Computed values

- rhombohedral Ca2NBr(11-20) (R-3m), 3.7 Å film: PBE+D4 E_vac − E_CBM 1.84 eV
- CdMg3SeTeS2 (Pmm2): PET-MAD-S 1.6 (machine-learned potential) shear modulus (VRH average) 18.10 GPa, Young's modulus (Voigt–Reuss–Hill average) 48.37 GPa, Γ-point frequency of the computational cell's topmost phonon branch 335.4 cm⁻¹, mixing enthalpy with respect to Pmm2 CdMg3SeTe3 and Pmm2 CdMg3SeS3 33.75 meV/atom, Poisson's ratio (Hill) 0.336, polycrystalline P-wave velocity 4.546 km s⁻¹
- cubic AlP(110), 5.8 Å film: PBE0@PBE calculated Eg^dir 1.942 eV [measured: bulk AlP (F-43m): smallest direct gap = 3.56 eV (300 K)]
- rhombohedral Zr3CN (R-3): PET-OMat-S (machine-learned potential) ΔEf -1.09 eV/atom
- rhombohedral MgCd3SSe3(11-20) (R3m), 4.2 Å film: PBEsol E_vac − E_CBM 3.76 eV
- Pb2Sb3AsO12 (P312): SevenNet-l3i5 (machine-learned potential) θD from elastic constants 346.2 K
- trigonal InGaAlP3 (P3m1): PBE cell volume per atom 22.7 Å³/atom
- monoclinic ordered Ge0.25Si0.75O2 (C2), neutral point defect V_Si (site 2 of 2), 24-atom cell: PBEsol mean outward relaxation of the nearest neighbours around the defect -0.243 Å, greatest distance moved by any host atom 0.908 Å